Simulation summary

* SnCoTi₄ (space group P4/mcc, No. 124): r2SCAN mean Bader charge (Ti) 0.88 e, mean Bader charge (Co) -2.13 e, mean Bader charge (Sn) -1.38 e
* Mo₂K₂O₇ (space group C2/m, No. 12): r2SCAN mean Bader charge (K) 0.89 e, mean Bader charge (Mo) 2.71 e, mean Bader charge (O) -1.03 e
* TlHF₃ (space group C2/c, No. 15): r2SCAN mean Bader charge (Tl) 1.43 e, mean Bader charge (H) 0.75 e, mean Bader charge (F) -0.73 e
* PuAgNaBr₆ (space group P3̄1c, No. 163): r²SCAN+U mean Bader charge (Na) 0.87 e, mean Bader charge (Ag) 0.60 e, mean Bader charge (Pu) 2.09 e, mean Bader charge (Br) -0.59 e
* BiAg₇Se₆ (space group R3, No. 146): r2SCAN mean Bader charge (Ag) 0.34 e, mean Bader charge (Bi) 1.16 e, mean Bader charge (Se) -0.59 e
* PbIn₂La (space group P4/mmm, No. 123): r2SCAN mean Bader charge (La) 1.28 e, mean Bader charge (In) -0.35 e, mean Bader charge (Pb) -0.59 e
* Fe3Te3O9(TeO3) (space group P21/c): r²SCAN+U mean Bader charge (Fe) 1.81 e, mean Bader charge (Te) 2.40 e, mean Bader charge (O) -1.25 e
* AuCuLa (space group P6̄m2, No. 187): r2SCAN mean Bader charge (La) 1.58 e, mean Bader charge (Cu) -0.37 e, mean Bader charge (Au) -1.21 e
* TiLu₂O₅ (space group Pnma, No. 62): r2SCAN mean Bader charge (Lu) 2.22 e, mean Bader charge (Ti) 2.35 e, mean Bader charge (O) -1.36 e
* Zn₄Pd₅Sr₂ (space group Fmmm, No. 69): r2SCAN mean Bader charge (Sr) 1.42 e, mean Bader charge (Pd) -0.70 e, mean Bader charge (Zn) 0.17 e
* IrRhBa₆ (space group C2/m, No. 12): r²SCAN+rVV10 mean Bader charge (Ba) 0.65 e, mean Bader charge (Rh) -1.85 e, mean Bader charge (Ir) -2.02 e
* W₃NpK₂O₁₂ (space group R3̄m, No. 166): r²SCAN+U mean Bader charge (K) 0.91 e, mean Bader charge (Np) 2.62 e, mean Bader charge (W) 3.26 e, mean Bader charge (O) -1.19 e